Computed values

Calculations on the (11-20) surface of VCu2 in P6/mmm (8.3 Å film) with hybrid DFT (HSE06) (remark: doubtful: it includes the strain energy of another functional's geometry) yield a specific surface energy of 2.29 J m-2.